DD-PBE0 on HSE06 geometries predicts that a defect pair of an O-for-As substitution and a S-for-As substitution (O_As–S_As) in zinc-blende GaAs [#216] (charge +1, spin 1/2, about Cs symmetry, nucleus: As with 4 Ga at 2.43 to 2.46 Å, 6.19 Å from the atom with the most spin) (remark: this charge is never the stable one) has a quadrupole coupling eQVzz/h of ⁷⁵As of 20.2 MHz and a net spin on the atom (in its Voronoi cell) of 0.012 electrons.